{"formula": "α-cristobalite SiO2(101) terminated by 4.9 non-geminal single silanol groups per nm²", "case": "reaction O-SiH2Me* + O3 → O-SiH2(OOOMe)* (oxidant's insertion; following O-H* + SiH3Me → O-SiH2Me* + H2; the grafted Si is bonded to one O of the surface), 1.63 nm² cell", "xc": "transition-state theory on ωB97M-V//r2SCAN+rVV10", "remark": "not checked against measurements; a lower path may exist; one determinant describes ozone poorly", "log10 k (s⁻¹) for barrier crossing from the adsorbed state, 300 °C": 0.6, "log10 k (s⁻¹) for barrier crossing from the adsorbed state, 400 °C": 2.2}
{"formula": "amorphous In-Ga-O with In:Ga = 1:2", "case": "O atom (bonded to 1 In and 2 Ga; 3.81 Å from the defect) at interstitial H (charge -1; as H on metal; nearest metals In at 1.8 Å, Ga at 2.3 Å, Ga at 2.5 Å, In at 3.0 Å and In at 3.1 Å)", "xc": "r2SCAN", "remark": "such values missed their lab check; a learned potential made the glass; usually not the lowest form at this charge", "C_Q(¹⁷O) [MHz]": -5.43, "quadrupolar asymmetry": 0.84}
{"formula": "monoclinic HfO2", "sg": "P21/c", "case": "S on O's site next to Zr on Hf's site, charge +1, spin 1/2, on the O site with 3 Hf at a mean 2.08 Å, about C1 symmetry, nucleus: O with 3 Hf at 2.16 to 2.27 Å and 1 Zr at 2.23 Å, 2.82 Å from the atom with the most spin", "xc": "PBEsol on HSE06 geometries", "remark": "this charge is never the stable one", "¹⁷O hyperfine coupling (A_xx + A_yy + A_zz)/3 [MHz]": -13.8, "anisotropic part b of the ¹⁷O hyperfine interaction (A∥ = a_iso + 2b) [MHz]": -8.46, "e²qQ/h for ¹⁷O [MHz]": -0.59, "site spin magnetisation (Voronoi-cell integration) [electrons]": 0.058}
{"formula": "rhombohedral perovskite AlLaO3", "case": "Hf-on-Al substitution next to H at an interstitial site (Hf_Al–H_i), charge 0, C1 symmetry, local vibrational mode: the 2nd highest of 3 found about its light atoms", "xc": "RPBE at r2SCAN's lattice", "harmonic frequency [1/cm]": 1439}